Calculated properties

1. Ag1 Cu2 P1 Se4 (space group Pmn21), temperature: 300: r2SCAN 4ph scattering rate Γ_4ph normalised by the total rate for heat-carrying modes at 300 K (BTE with r2SCAN force constants) 22 %, Λ50 at 300 K (phonon BTE, r2SCAN) 33.4 nm
2. Nb3 S6 Sb1 (space group P63/mcm): r2SCAN 4ph scattering rate Γ_4ph normalised by the total rate for heat-carrying modes at 300 K (BTE with r2SCAN force constants) 8 %